crystal; symmetry; method; remark; E_f [eV atom⁻¹]
Co₂AgTi; P-6m2; SCAN; doubtful: it includes the strain energy of another functional's geometry; 0.19